A Sc atom occupying a Zr lattice site (ScZr) in Ag2ZrBaSb4 [P4mm] (1 of 4 replaced) was studied in DFT (LDA) (remark: doubtful), where its energy of substitution equals -0.41 eV. Within DFT-PBEsol, a Hf atom occupying a W lattice site (HfW) in WCoP [Pnma] (1 of 8 replaced) is found to have an energy of substitution of -1.85 eV.